Calculated properties

vacancy-compensated Li-doped Pca2₁ HfO2, Li on 6.25% of cation sites and vacancies on 4.69% of O sites (zero stress, single Hf30Li2O61 SQS, homogeneous polarization switching via the tetragonal phase) was studied in LDA (remark: not checked against measurements; the tetragonal structure is distorted), where its polarization switching barrier equals 22.6 meV per formula unit, its energy difference between the reversed and initial states at fixed dopant positions equals 7.5 meV per formula unit and its spontaneous polarization Ps (half the switched charge along c) equals 41.8 μC/cm².
a single N adatom on Rh(110) was studied in transition-state theory on RPBE with PBEsol's prefactor (remark: the same calculation in r2SCAN+rVV10 missed its lab check on barriers), where its single-path hopping rate in the most favorable direction at 25 °C equals 25 s⁻¹, its single-path hopping rate in the most favorable direction at 100 °C equals 5700 s⁻¹, its single-path hopping rate in the most favorable direction at 250 °C equals 2.7e+06 s⁻¹ and its single-path hopping rate in the most favorable direction at 400 °C equals 8.5e+07 s⁻¹.
Yttrium-site tin in cubic Y2O3 (at the Y site with 6 O neighbors (average distance 2.28 Å), spin moment 0 μB in the +1 charge state and 1 μB in the 0 charge state) was studied in HSE (remark: one charge is never the lowest (negative U); the host also self-traps holes; such energies were too low in their lab check), where its vertical PL energy, valence band hole captured by the defect at q = 0 equals 2.90 eV.
Within PBEsol ΔSCF on r²SCAN+rVV10 geometries, a surface O atom (bonded to 3 Al; 1.3 Å below the adsorbate-free surface's top heavy atom) beside intact adsorbed RuCp2 on bare amorphous Al2O3 (coverage 0.90 per nm²) (remark: its lab check passed, but had no case like this; one small patch, and a learned potential made the glass; a bond of the surface opens) is found to have a BE(O 1s) relative to E_vac of the surface prior to adsorption (single-line experimental calibration) of 537.15 eV and an O 1s relative binding energy (substrate line set to zero) of 0.26 eV.
a shorted capacitor of polar (Pca21) Hf0.5Zr0.5O2 (001) between W(110) electrodes (8 cation planes thick, ordered alloy, bcc W strained to fit the film, abrupt single-domain model, polarization counted from cubic fluorite, with Ti in place of the metal of the electrode's first plane at its top interface, polarized away from the top interface) was studied in PBEsol on r²SCAN+rVV10 geometries (remark: the same calculation in HSE06 missed its lab check), where its electron Schottky barrier height with polarization pointing away from the interface equals 0.95 eV, its electron injection barrier at the electrode to which the polarization points equals 1.78 eV, its p-type Schottky barrier with polarisation pointing away from the interface equals 3.11 eV and its Schottky barrier for holes ΦBp (P toward the contact) equals 2.28 eV.
the isolated Zr adatom on Pt(111) at an A step (square microfacet) was studied in RPBE (remark: the adatom is metastable, as it's lower once it enters or rearranges the surface), where its energy at the lower step edge relative to the terrace equals -1.292 eV.
Within r²SCAN, a V_O–F complex near the m-HfO2(001)/a-SiO2 interface (m-HfO2 side of interface 1, defect-interface separation 2.5 Å) (remark: one site in one model; not checked against measurements) is found to have a binding energy (positive if bound) relative to interstitial F 3.4 Å into the monoclinic HfO2 (Fermi level at the VBM of monoclinic HfO2) of 3.65 eV, a binding energy (positive if bound) relative to interstitial F 3.4 Å into the monoclinic HfO2 (Fermi level at mid-gap of monoclinic HfO2) of 3.65 eV and a binding energy (positive if bound) relative to interstitial F 3.4 Å into the monoclinic HfO2 (Fermi level at the CBM of monoclinic HfO2) of -0.28 eV.
an intermediate complex in the gas-phase protolytic reaction between Ta(OH)2I3 and H2O forming Ta(OH)3I2 and HI (spin multiplicity 1, reacting bonds limited to the existing H-O and the new Ta-O) was studied in ωB97X-D3(BJ), where its entropy relative to the separated reactants at 298 K and 1 bar equals -136.3 J/(mol K) and its overall charge on the first reactant's atoms by Hirshfeld (stockholder) partitioning equals -0.12 e.
Within rev-vdW-DF2//r²SCAN+rVV10, the reaction Zr* + 4 F* + 3 Ga(NMe2)3(g) → Zr vacancy + ZrF(NMe2)3(g) + 3 GaF(NMe2)2(g) at a top Zr atom (originally bonded to 6 F) on β-ZrF4(-111) (1.80 nm² cell) (remark: r2SCAN+rVV10 missed its lab check on which materials etch) is found to have an energy change of the overall reaction per etched atom of 3.35 eV.
CH2OH* on hfac-precovered Ir(111) (1.9 hfac/nm²) (1.61 nm² cell, hfac: hexafluoroacetylacetonate) was studied in RPBE//rev-vdW-DF2 (remark: the same calculation in rev-vdW-DF2 missed its lab check on clean surfaces), where its E_form (ref. CH4(g), H2O(g), H2(g)) equals 2.00 eV.
Within LAK on r²SCAN geometries, a Zn atom (bonded to 4 O; 3.05 Å from the defect) at interstitial H (charge +1; as a hydroxyl; nearest metals Zn at 2.3 Å, Zn at 2.4 Å, Zn at 2.6 Å, Zn at 2.6 Å and Zn at 2.6 Å) in amorphous In-Zn oxide (In:Zn = 1:2) (remark: such values missed their lab check; a learned potential made the glass) is found to have a zinc-67 quadrupolar coupling C_Q of 28.7 MHz.
aqueous Si-Ge scission with HF as the etching species (SiH2(GeH3)-GeH3 cluster for SiGe) (no explicit water beyond the model, etchant concentration 1 mol·L⁻¹, direct mechanism, no adduct formed) was studied in DLPNO-CCSD(T)/CBS//B3LYP-D4 plus ωB97M-V/SMD solvation (remark: this method missed its lab check; ωB97M-V's barriers for Ge and SiGe are far above those from measured etch rates), where its ΔG‡ at 25 °C (maximum rise in G from the reactants or any prior minimum) equals 202.6 kJ mol⁻¹ and its log10 of the reaction rate per bond in 1/s from the Eyring equation at 25 °C with 1 M etchant equals -22.7.
interstitial Ga in amorphous Ga2O3 (charge state +3, ground-state site in each structural model, averaged over models) was studied in r²SCAN (remark: this method missed its lab check; a learned potential made the glass), where its shortest interatomic distance from Ga equals 1.84 Å.
SiH3Cl adsorbed on silicon-terminated RhSi(011) with the MnP structure (lattice axes b < a < c) and a precoverage of 20.2 Rh per nm² (simulation cell of 1.58 nm² in the surface plane) was studied in RPBE//rev-vdW-DF2 (remark: the same calculation in rev-vdW-DF2 missed its lab check on clean surfaces; an adsorbed state may be short-lived; it may split as it lands), where its Ead (negative = bound) equals -0.02 eV.
The reaction Zn-O + NH3 → Zn-NH2 + H-O of one molecule with one Zn-O bond in amorphous phase of ZnSnO3 (at one 1.92 Å bond picked for a low transition state, with the attacked Zn bonded to 4 O, and the leaving O to 2 Zn and 1 Sn at angles of 123° and 125° to the bond, at the transition state) was studied in r²SCAN+rVV10 (remark: a learned potential made the glass; other bonds change too; the attacked bond doesn't fully break), where its distance between the attacked Zn and the leaving O equals 2.10 Å, its Zn–N distance (attacked atom to the molecule's N) equals 2.24 Å, its separation of the migrating hydrogen from the molecule-derived nitrogen equals 1.91 Å and its distance between the leaving O and the transferred H equals 0.98 Å.
Within r²SCAN+rVV10, a C atom (in C2H6N; bonded to 3 H and N; one of 2 alike) of reacted SiH(NMe2)3 (split into C4H13N2Si (on Ga and N) and C2H6N (on Ga)) on bare GaN(10-10) (coverage 1.01 per nm²) (remark: other products may be lower) is found to have a bond distance R(C–H) of 1.10 Å, a bond distance R(C–N) of 1.45 Å and a height above the topmost non-hydrogen atom of the adsorbate-free surface of 2.4 Å.
the reaction MoF6* + Al* → MoF5* + AlF* on Mo(110) precovered with 14.3 Al per nm² (1.12 nm² cell) was studied in harmonic transition-state theory on RPBE//rev-vdW-DF2 (remark: an adsorbed state may be short-lived; the path may rise further; only an estimate, as no saddle converged; may be too fast, as any rise to the separated fragments isn't counted), where its log10 of the forward rate constant in s⁻¹ at 200 °C, per site at unit coverages equals 6.2, its log10 of the forward rate constant in s⁻¹ at 300 °C, per site at unit coverages equals 7.1 and its log10 of the forward rate constant in s⁻¹ at 400 °C, per site at unit coverages equals 7.8.
Within r²SCAN molecular dynamics, a recoiling O atom in HfO2 (monoclinic baddeleyite structure, axes a < b < c, β = 99°, bonded to 3 Hf, 192-atom cell at 0 K, kicked along [-0.48 0.21 1], 46° from pointing at a bonded neighbour, on a line that passes 1.1 Å from the O atom 2.5 Å ahead) (remark: the pseudopotentials are a few % off in the closest collision) is found to have a max. PKA displacement (E_PKA = 81 eV) of 4.51 Å and a max. PKA displacement (E_PKA = 88.7 eV) of 5.01 Å.
Within rev-vdW-DF2//r²SCAN+rVV10, the etch step (*Ge)Ge(OH)3 + H2O(g) + NH3(g) → *GeH + Ge(OH)4(g) + NH3(g) (H2O breaking the last Ge-Ge back bond, with NH3 as the proton's relay; once the site has reacted with 2 H2O) on H-terminated Ge(110) (one H per surface Ge atom) (periodic slab with a lateral area of 1.36 nm²) (remark: not checked against measurements) is found to have an energy of co-adsorption of both molecules prior to reaction (exothermic negative) of -0.98 eV.
Within DD-PBE0 on HSE06 geometries, the nitrogen–titanium complex (N_i–Ti_Si) in 4H-SiC (4H polytype, charge +2, spin 1/2, on the quasi-cubic site of Si, about Cs symmetry, nucleus: C with 4 Si at 1.84 to 1.89 Å, 3.76 Å from the atom with the most spin, mean of 2 alike) is found to have an A_iso(¹³C) of 9.35 MHz, an axial component b of the carbon-13 hyperfine tensor (A∥ = a + 2b) of 2.41 MHz and an integrated spin magnetization in the atom's Voronoi volume of 0.021 electrons.
Within RPBE, grain-boundary diffusion of Cl in the fcc Cu Σ5 (001) twist boundary (remark: the same calculation in r2SCAN missed its lab check) is found to have a solute segregation energy from the preferred site in bulk copper (negative for binding) of -0.82 eV.
The recoil ejection of GaCl from the surface of clean amorphous InGaZnO4 after addition of HCl at 7.7 nm⁻² (kick along the outward normal to the group GaCl as a whole with ligands that it shared with its neighbours, which has 3 Ga-O, 1 Ga-Cl and 1 Cl-Zn bonds to the surface and whose Ga lies 4.11 Å below the highest atom, 1.16 nm² cell at 0 K, one trajectory after a recoil of 12.54 eV, the departing fragment being the kicked atoms with any ligands that hung on them, less any that have broken away) was studied in r²SCAN molecular dynamics (remark: may be off, as the trajectory didn't conserve energy well; a learned potential made the glass), where its E⊥ of the departing fragment at 111.8 fs equals 1.99 eV, its E⊥ of the departing fragment at 137.9 fs equals 1.70 eV, its E⊥ of the departing fragment at 172.87 fs equals 0.80 eV, its E⊥ of the departing fragment at 219.51 fs equals 0.46 eV, its E⊥ of the departing fragment at 272.73 fs equals 0.33 eV and its E⊥ of the departing fragment at 328.76 fs equals 0.38 eV.
Within r²SCAN on r²SCAN+rVV10 geometries, an F atom (in F5W; bonded to W; F-W 1.88 Å) of the adsorbed product of the step S-H* + WF6 → S-WF5* + HF on zinc-blende ZnS(110) with one H2S per outermost Zn, two thirds intact and one third as SH + H (coverage 0.82 × 10¹⁴ cm⁻²) (remark: the surface is metastable, as it has a lower form; the product may have lower forms; less sure, as electrons probably drifted into a level that the hole pulls down) is found to have an atoms-in-molecules (AIM) charge on F with the core vacancy present and its charge counted of 0.05 e and a Bader electrons gained by the adsorbate upon core-hole creation (overestimates the charge transfer) of 0.53.
Within RPBE on r²SCAN geometries, Ti solute in C1 Ta2 (P-3m1) (chemical potentials bounded by the elemental phases or spontaneous vacancy formation, competing compounds not considered) (remark: not checked against measurements; a lower, disordered structure isn't counted; this route is in doubt) is found to have an activation energy for interstitial diffusion at equilibrium under Ta-rich conditions, referenced to the most stable site of 9.12 eV and an activation energy for interstitial diffusion at equilibrium under C-rich conditions, referenced to the most stable site of 10.11 eV.